{"formula": "Pd₄Ni", "sg": "I4/mmm", "case": "+2% uniaxial strain along [110]", "xc": "MACE-MPA-0 (machine-learned potential)", "lowest optical phonon at the zone centre (negative if imaginary) [cm⁻¹]": 83.66}